Computed values

Compound	Space group	Case	Theory	Remark	ΔE$_{sub}$ [eV]
D019 Fe$_3$Ge	-	Li replacing Ge, site fraction 1/6	HSE06	-	0.83
Sc2Cu3Ga	R-3m	Si substituting for Ga, 1 in 4	PBEsol	-	-0.47
rutile GeO2	P42/mnm	Se substituting for O, 1 in 32	HSE06	-	7.11
SrCuBi	P$\bar{6}$m2	Sn replacing Bi, site fraction 1/8	PBEsol	-	0.22
Sc4As3Te	Cmmm	I substituting for Te, 1 in 4	r2SCAN+D3(BJ)-ATM+SOC	doubtful: it includes the strain energy of another functional's geometry	0.80
Sr$_2$GeTe$_4$	Ama2	I replacing Te (site 3 of 3), site fraction 1/16	PBEsol	-	-0.34
VPd$_{12}$	Im$\bar{3}$	Zn replacing Pd, site fraction 1/24	PBEsol	-	-1.16
Ag$_2$Cu	P$\bar{3}$m1	Cd replacing Ag (site 1 of 3), site fraction 1/24	r2SCAN+SOC	doubtful: it includes the strain energy of another functional's geometry	-0.20
ordered Cd$_{0.5}$Zn$_{0.5}$Se	I$\bar{4}$2d	S replacing Se, site fraction 1/16	MACE-MPA-0+D3(BJ) (machine-learned potential)	-	-0.23
V5S4	I4/m	Sn substituting for V (7-fold site), 1 in 15	PBEsol	-	4.99
Pd$_5$Al$_3$	Pbam	Ni replacing Al (8-fold site), site fraction 1/12	optB86b-vdW	doubtful: it includes the strain energy of another functional's geometry	1.54
WFeIr$_6$	P4/mmm	Pt replacing Ir (site 2 of 2), site fraction 1/24	PBEsol	-	-0.03
plumboselite (Pb3SeO5)	Cmc21	Sb substituting for Se, 1 in 4	r2SCAN+rVV10	-	0.27
Hf$_5$C$_3$Sn$_2$	C2/m	Si replacing C (site 2 of 2), site fraction 1/9	PET-OMAD-S (machine-learned potential)	-	2.48
La2Pd3TiGe4	C222	Cd substituting for Pd (5-fold site), 1 in 9	PBEsol	-	1.51
SrIn$_2$O$_4$	Fd$\bar{3}$m	S replacing O, site fraction 1/16	SCAN+rVV10	doubtful: it includes the strain energy of another functional's geometry	2.04
Fe4CoGe2	R-3m	Al substituting for Fe (next to 3 Co, 7 Fe and 4 Ge), 1 in 16	PET-OMat-S (machine-learned potential)	-	0.14
chalcopyrite MgSiAs$_2$	I$\bar{4}$2d	Au replacing Si, site fraction 1/8	optB88-vdW	doubtful: it includes the strain energy of another functional's geometry	2.16
BaSrCa$_2$Cu	P2/m	La replacing Ba, site fraction 1/6	HSE06	-	0.65
Cd$_4$Zn$_2$Se$_5$Te	P3m1	P replacing Se (site 2 of 5), site fraction 1/15	PET-OMat-S (machine-learned potential)	-	1.59
Ti$_2$InN MAX phase	-	Pt replacing Ti, site fraction 1/16	r2SCAN+rVV10	-	2.55
Pb$_3$Sn$_2$HgTe$_6$	P$\bar{1}$	Bi replacing Te (next to 3 Pb and 3 Sn), site fraction 1/18	r2SCAN	doubtful: it includes the strain energy of another functional's geometry	1.24
cubic Laves phase ZrMo$_2$	-	Hf replacing Zr, site fraction 1/8	PET-OMat-S (machine-learned potential)	-	-0.08
ordered Zr$_{0.5}$Ti$_{0.5}$PtSi	Pmc2$_1$	Ni replacing Pt (next to 2 Pt, 4 Si, 4 Ti and 2 Zr), site fraction 1/8	LDA	doubtful: it includes the strain energy of another functional's geometry	0.58
InGaAlSb$_3$	P2	Si replacing In, site fraction 1/4	LDA	doubtful: it includes the strain energy of another functional's geometry	1.05
Mo$_2$CrS$_2$Se$_4$	P3m1	As replacing Se (site 2 of 4), site fraction 1/16	rVV10	doubtful	1.30
CdGeTeO$_6$	P312	N replacing O, site fraction 1/18	SevenNet-0 (machine-learned potential)	-	4.56
Cr2AlC	R3m	V substituting for Cr (site 2 of 2), 1 in 14	vdW-DF2	doubtful: it includes the strain energy of another functional's geometry	-0.75
CsLiCl2	P4/nmm	Br substituting for Cl (6-fold site), 1 in 16	r2SCAN+D4	-	0.39
In$_4$Al$_3$P$_4$As$_3$	Cm	Ge replacing P (site 3 of 4), site fraction 1/12	r2SCAN	-	1.95
TaRu$_6$Al$_5$	C2/m	Ni replacing Ru (next to 7 Al, 6 Ru and 1 Ta), site fraction 1/18	BEEF-vdW	doubtful: it includes the strain energy of another functional's geometry	-0.11
ScAu$_5$	P$\bar{6}$2m	Cu replacing Au (next to 10 Au and 2 Sc), site fraction 1/30	PET-MAD-S 1.6 (machine-learned potential)	-	0.14